{"formula": "(0 2 3)-oriented CoTi2O5 surface", "sg": "No. 63", "xc": "r²SCAN", "adsorption energy of CO by the try's functional [eV]": -0.58, "adsorption energy of H2O by the try's functional [eV]": -0.71, "adsorption energy of CO less that of H2O by the try's functional [eV]": 0.13}